Computed values

- ilmenite-type NiMnO₃ (R3̄, #148), transition: Curie: HSE06 fit to orders mean-field T_C from exchange constants fitted to HSE06 energies of magnetic configurations 296 K, θ_CW (HSE06, fit to magnetic configurations) -225 K, magnon bandwidth W from a fit to HSE06 energies of magnetic configurations 78 meV, magnon stiffness by total-energy mapping with HSE06 554 meV Å²